Calculated properties

BaSr2Au (Cmcm) by r2SCAN+rVV10 -> volume 42.7 A^3/atom
orthorhombic BaMnSi (Cmcm) by r2SCAN+rVV10 -> volume 30.0 A^3/atom
Sc0.75Bi0.25VO4 (I41/amd), random alloy by r2SCAN -> volume 12.4 A^3/atom
ScZr4Se8 (R-3m) by r2SCAN -> volume 24.2 A^3/atom